With LAK on r2SCAN geometries, we obtain for a Ga atom (bonded to 4 O; 3.14 Å from the defect) at interstitial H (charge +1; as a hydroxyl; nearest metals Zn at 2.6 Å, Zn at 2.6 Å, Zn at 2.7 Å, In at 2.9 Å and Ga at 3.1 Å) in a-InGaZnO4 (cooling rate 270 K/ps) (remark: such values missed their lab check; a learned potential made the glass) a ⁷¹Ga C_Q of -23.8 MHz.